DFT results

Task: estimate the OFR2 result for V_Te⁰ (next to 4 Cd) in Cd₃ZnSTe₃ (space group Amm2, no. 38) (supercell size: 32 atoms, reference: pure elements) (remark: doubtful: it includes the strain energy of another functional's geometry).
Answer: defect formation energy 1.92 eV

Q: What does MACE-MPA-0 (machine-learned potential) give for a neutral Hf vacancy (12-fold site) in Hf6FeNi (space group C2/m) (32-atom cell, from the pure elements)?
A: The defect formation energy is 2.43 eV.

Q: What does HSE06 hybrid DFT give for V_Sc⁰ in SrSc₂In₃ (space group P4/mmm, no. 123) (supercell size: 24 atoms, reference: pure elements) (remark: doubtful: it includes the strain energy of another functional's geometry)?
A: The defect formation energy is 0.94 eV.

Task: estimate the r²SCAN+SOC result for Pd_Zn⁰ (site 3 of 3) in La₂PdZn₄Ga₃ (space group P4̄m2, no. 115) (supercell size: 30 atoms, reference: pure elements).
Answer: defect formation energy -0.34 eV

Task: estimate the DFT (PBEsol) result for Gaᵢ⁰ in Sr₂MgAg₄Ga₃ (space group P4̄m2, no. 115) (supercell size: 30 atoms, reference: pure elements).
Answer: defect formation energy 0.90 eV

Task: estimate the rSCAN result for Al_P⁰ in GaAlPAs (space group P3m1, no. 156) (supercell size: 36 atoms, reference: pure elements) (remark: doubtful: it includes the strain energy of another functional's geometry).
Answer: defect formation energy 4.20 eV

Q: What does r2SCAN meta-GGA give for Agᵢ⁰ in Ca₃Pd₇Ag₂ (space group C2/m, no. 12) (supercell size: 36 atoms, reference: pure elements)?
A: The defect formation energy is 1.00 eV.

Q: What does DFT (PBEsol) give for a neutral Zr vacancy in Zr2ZnN (space group P63/mmc) (32-atom cell, from the pure elements)?
A: The defect formation energy is 3.64 eV.

Task: estimate the r2SCAN meta-GGA result for a neutral Sb-on-P antisite in InGaPSb (space group I212121) (32-atom cell, from the pure elements).
Answer: defect formation energy 0.59 eV

Q: What does DFT (PBEsol) give for V_Ge⁰ (site 2 of 5) in Ge₅Si₇ (space group Pm, no. 6) (Si-rich environment, 24 atoms per supercell)?
A: The defect formation energy is 2.58 eV.

Q: What does r2SCAN meta-GGA give for a neutral Al vacancy (next to 4 Al, 4 Ir and 4 Pt) in IrPt2Al3 (space group I4/mmm) (24-atom cell, from the pure elements)?
A: The defect formation energy is 1.95 eV.

Task: estimate the DFT (PBEsol) result for a neutral H interstitial in Sr2FeTaO6 (space group Fm-3m) (30-atom cell, from the pure elements) (remark: not the ground state).
Answer: defect formation energy 2.86 eV

Task: estimate the DFT (PBEsol) result for Ptᵢ⁰ in Hf₂PtAl₂ (space group P4/mbm, no. 127) (supercell size: 40 atoms, reference: pure elements).
Answer: defect formation energy -1.60 eV

Task: estimate the DFT (PBEsol) result for V_Ta⁰ in KLi₆TaO₆ (space group R3̄m, no. 166) (supercell size: 56 atoms, reference: pure elements).
Answer: defect formation energy 18.20 eV

Task: estimate the PET-OMat-S (machine-learned potential) result for V_Cr⁰ in MnCr₂Se₄ (space group P1̄, no. 2) (supercell size: 28 atoms, reference: pure elements) (remark: doubtful).
Answer: defect formation energy 1.27 eV

Task: estimate the DFT (PBEsol) result for a neutral La vacancy (15-fold site) in La3Cu3Al (space group P21/m) (28-atom cell, from the pure elements).
Answer: defect formation energy 2.18 eV

Task: estimate the SCAN+rVV10 result for V_Se⁰ (2-fold site) in PbSe₃ (space group Pnma, no. 62) (Pb-rich environment, 32 atoms per supercell) (remark: doubtful: it includes the strain energy of another functional's geometry).
Answer: defect formation energy 0.53 eV

Task: estimate the r2SCAN meta-GGA result for a neutral Pd vacancy in FePt4PdP (space group P4/mmm) (28-atom cell, from the pure elements) (remark: not the ground state).
Answer: defect formation energy 1.49 eV

Task: estimate the DFT-LDA result for Bᵢ⁰ in Y₅Co₂Cu (space group Fmmm, no. 69) (supercell size: 32 atoms, reference: pure elements) (remark: doubtful: it includes the strain energy of another functional's geometry).
Answer: defect formation energy -0.07 eV

Task: estimate the r2SCAN meta-GGA result for As_Sb⁰ in Al₄P₂AsSb (space group Amm2, no. 38) (supercell size: 48 atoms, reference: pure elements).
Answer: defect formation energy -1.13 eV

Task: estimate the r²SCAN+D3(BJ)-ATM result for V_O⁰ in LaLuCu₂O₂Se₂ (space group P4mm, no. 99) (supercell size: 32 atoms, reference: pure elements).
Answer: defect formation energy 6.69 eV

Task: estimate the DFT (PBEsol) result for V_Cd⁰ (site 5 of 6) in Cd₆SSe₃Te₂ (space group Pm, no. 6) (supercell size: 24 atoms, reference: pure elements).
Answer: defect formation energy 2.90 eV

Task: estimate the PET-OMat-S (machine-learned potential) result for Ge_Si⁰ (site 1 of 4) in Ge₂Si (space group Cm, no. 8) (Ge-rich environment, 72 atoms per supercell).
Answer: defect formation energy 0.02 eV

Q: What does PET-OMat-S (machine-learned potential) give for V_Ge⁰ (site 7 of 7) in SnGe₅ (space group Pmm2, no. 25) (Sn-rich environment, 24 atoms per supercell)?
A: The defect formation energy is 2.03 eV.